{"formula": "YCu3S3", "sg": "R-3", "xc": "an optimally tuned hybrid (PBE-based)", "tuned share of exact exchange at short range [%]": 24.0, "spread of the Wannier function that it's tuned on [Å²]": 2.85}
{"formula": "ordered Ge0.5Si0.5S2", "sg": "I-4", "xc": "an optimally tuned hybrid (PBE-based)", "tuned share of exact exchange at short range [%]": 29.8, "spread of the Wannier function that it's tuned on [Å²]": 1.95}
{"formula": "CaGeSe2", "sg": "Pm", "xc": "an optimally tuned hybrid (PBE-based)", "tuned share of exact exchange at short range [%]": 25.5, "spread of the Wannier function that it's tuned on [Å²]": 4.39}
{"formula": "Cs3GaO3", "sg": "P21/c", "xc": "an optimally tuned hybrid (PBE-based)", "tuned share of exact exchange at short range [%]": 24.2, "spread of the Wannier function that it's tuned on [Å²]": 1.75}
{"formula": "rock-salt ZnO", "sg": "Fm-3m", "xc": "an optimally tuned hybrid (PBE-based)", "tuned share of exact exchange at short range [%]": 23.7, "spread of the Wannier function that it's tuned on [Å²]": 1.01}
{"formula": "InTaO3", "sg": "C2/m", "xc": "an optimally tuned hybrid (PBE-based)", "tuned share of exact exchange at short range [%]": 45.7, "spread of the Wannier function that it's tuned on [Å²]": 2.61}
{"formula": "ordered Ga0.5Al0.5Sb", "sg": "R3m", "xc": "an optimally tuned hybrid (PBE-based)", "tuned share of exact exchange at short range [%]": 26.5, "spread of the Wannier function that it's tuned on [Å²]": 3.88}
{"formula": "ordered AgIn0.5Ga0.5S2", "sg": "I-4", "xc": "an optimally tuned hybrid (PBE-based)", "tuned share of exact exchange at short range [%]": 27.1, "spread of the Wannier function that it's tuned on [Å²]": 2.12}
{"formula": "Cu2In2SeS3", "sg": "C2", "xc": "an optimally tuned hybrid (PBE-based)", "tuned share of exact exchange at short range [%]": 26.1, "spread of the Wannier function that it's tuned on [Å²]": 3.81}
{"formula": "Ag2CdGeS4", "sg": "Pna21", "xc": "an optimally tuned hybrid (PBE-based)", "tuned share of exact exchange at short range [%]": 28.7, "spread of the Wannier function that it's tuned on [Å²]": 2.13}
{"formula": "zircon-type LuVO4", "xc": "an optimally tuned hybrid (PBE-based)", "tuned share of exact exchange at short range [%]": 23.1, "spread of the Wannier function that it's tuned on [Å²]": 1.10}
{"formula": "HfSe2", "sg": "R-3m", "xc": "an optimally tuned hybrid (PBE-based)", "tuned share of exact exchange at short range [%]": 31.2, "spread of the Wannier function that it's tuned on [Å²]": 2.62}
{"formula": "Ba3Sn2O7", "sg": "I4/mmm", "xc": "an optimally tuned hybrid (PBE-based)", "tuned share of exact exchange at short range [%]": 23.2, "spread of the Wannier function that it's tuned on [Å²]": 1.45}
{"formula": "PtGeSe", "sg": "Pca21", "xc": "an optimally tuned hybrid (PBE-based)", "tuned share of exact exchange at short range [%]": 17.4, "spread of the Wannier function that it's tuned on [Å²]": 5.10}
{"formula": "2H-CuGaO2", "xc": "an optimally tuned hybrid (PBE-based)", "tuned share of exact exchange at short range [%]": 27.2, "spread of the Wannier function that it's tuned on [Å²]": 0.73}
{"formula": "BaMg2O3", "sg": "Immm", "xc": "an optimally tuned hybrid (PBE-based)", "tuned share of exact exchange at short range [%]": 27.4, "spread of the Wannier function that it's tuned on [Å²]": 1.53}
{"formula": "ordered Mg0.25Hg0.75S", "sg": "P-43m", "xc": "an optimally tuned hybrid (PBE-based)", "tuned share of exact exchange at short range [%]": 26.0, "spread of the Wannier function that it's tuned on [Å²]": 2.35}
{"formula": "ordered AgGaTe1.5Se0.5", "sg": "C2", "xc": "an optimally tuned hybrid (PBE-based)", "tuned share of exact exchange at short range [%]": 30.1, "spread of the Wannier function that it's tuned on [Å²]": 3.19}
{"formula": "K3BrCl2", "sg": "P-3m1", "xc": "an optimally tuned hybrid (PBE-based)", "tuned share of exact exchange at short range [%]": 53.8, "spread of the Wannier function that it's tuned on [Å²]": 1.79}
{"formula": "Ag2GaAlO4", "sg": "P-3m1", "xc": "an optimally tuned hybrid (PBE-based)", "tuned share of exact exchange at short range [%]": 32.5, "spread of the Wannier function that it's tuned on [Å²]": 0.92}
{"formula": "AgZn2GaS4", "sg": "I-42m", "xc": "an optimally tuned hybrid (PBE-based)", "tuned share of exact exchange at short range [%]": 29.1, "spread of the Wannier function that it's tuned on [Å²]": 2.08}
{"formula": "Al2SbP", "sg": "I-42d", "xc": "an optimally tuned hybrid (PBE-based)", "tuned share of exact exchange at short range [%]": 29.2, "spread of the Wannier function that it's tuned on [Å²]": 4.22}
{"formula": "β-AgVO3", "sg": "Cm", "xc": "an optimally tuned hybrid (PBE-based)", "tuned share of exact exchange at short range [%]": 38.7, "spread of the Wannier function that it's tuned on [Å²]": 0.86}
{"formula": "BaSc2Si3O10", "sg": "P21/m", "xc": "an optimally tuned hybrid (PBE-based)", "tuned share of exact exchange at short range [%]": 33.2, "spread of the Wannier function that it's tuned on [Å²]": 0.93}
{"formula": "chalcopyrite ZnSiAs2", "xc": "an optimally tuned hybrid (PBE-based)", "tuned share of exact exchange at short range [%]": 26.4, "spread of the Wannier function that it's tuned on [Å²]": 3.42}
{"formula": "AgMg2GaTe4", "sg": "I-42m", "xc": "an optimally tuned hybrid (PBE-based)", "tuned share of exact exchange at short range [%]": 36.8, "spread of the Wannier function that it's tuned on [Å²]": 2.97}
{"formula": "ZrSeS2", "sg": "P21/m", "xc": "an optimally tuned hybrid (PBE-based)", "tuned share of exact exchange at short range [%]": 26.8, "spread of the Wannier function that it's tuned on [Å²]": 2.78}
{"formula": "wurtzite-stannite Cu2ZnSiSe4", "xc": "an optimally tuned hybrid (PBE-based)", "tuned share of exact exchange at short range [%]": 26.2, "spread of the Wannier function that it's tuned on [Å²]": 4.00}
{"formula": "ordered CdSiAs0.5P1.5", "sg": "C2", "xc": "an optimally tuned hybrid (PBE-based)", "tuned share of exact exchange at short range [%]": 22.5, "spread of the Wannier function that it's tuned on [Å²]": 3.23}
{"formula": "arsenopyrite-type RuSbS", "xc": "an optimally tuned hybrid (PBE-based)", "tuned share of exact exchange at short range [%]": 3.9, "spread of the Wannier function that it's tuned on [Å²]": 2.57}
{"formula": "La2Si3O9", "sg": "P63/m", "xc": "an optimally tuned hybrid (PBE-based)", "tuned share of exact exchange at short range [%]": 33.2, "spread of the Wannier function that it's tuned on [Å²]": 0.96}
{"formula": "BaSr4Au2O8", "sg": "I4/mmm", "xc": "an optimally tuned hybrid (PBE-based)", "tuned share of exact exchange at short range [%]": 22.6, "spread of the Wannier function that it's tuned on [Å²]": 1.26}